Simulation summary

PET-OMat-S (machine-learned potential) run on Rb2TeBr4I2 in No. 87 finished: E_f = -1.1 eV atom⁻¹
r2SCAN+rVV10 run on Zr3CoPtNiAl3 in No. 174 (remark: doubtful: it includes the strain energy of another functional's geometry) finished: E_f = -0.8 eV atom⁻¹
DFT-HSE06 run on CsCuI2 in P4/nmm finished: E_f = -1.0 eV atom⁻¹
PET-MAD-S 1.6 (machine-learned potential) run on BaMg4Sn2Si in P4/mmm finished: E_f = -0.4 eV atom⁻¹
DFT (LDA) run on Y2PdAg in No. 123 finished: E_f = -0.6 eV atom⁻¹
DFT-PBEsol run on Ti3Co4Zn in No. 166 finished: E_f = -0.4 eV atom⁻¹
PET-MAD-S 1.6 (machine-learned potential) run on ScZn2Sb in No. 139 finished: E_f = -0.3 eV atom⁻¹
DFT-HSE06 run on Ti2MoSi6 in No. 21 (remark: doubtful: it includes the strain energy of another functional's geometry) finished: E_f = -0.6 eV atom⁻¹
r2SCAN+rVV10 run on MoHf2S6 in No. 148 finished: E_f = -1.5 eV atom⁻¹
DFT (LDA) run on MgPb3S2Se2 in No. 25 (remark: doubtful: it includes the strain energy of another functional's geometry) finished: E_f = -0.7 eV atom⁻¹
LAK run on Y2AuCu3 in No. 99 (remark: doubtful: it includes the strain energy of another functional's geometry) finished: E_f = -0.3 eV atom⁻¹
rVV10 run on Ba2MnO2Cl2 in No. 139 (remark: not the ground state) finished: E_f = -2.5 eV atom⁻¹
SevenNet-0 (machine-learned potential) run on HfNbMo2 in No. 225 finished: E_f = -0.2 eV atom⁻¹
r2SCAN+D3(BJ) run on CsRbN3I in No. 90 finished: E_f = -0.8 eV atom⁻¹
WC run on NiMoF6 in No. 148 finished: E_f = -2.1 eV atom⁻¹
DFT-r2SCAN run on CaMg2Cd3 in No. 123 finished: E_f = -0.2 eV atom⁻¹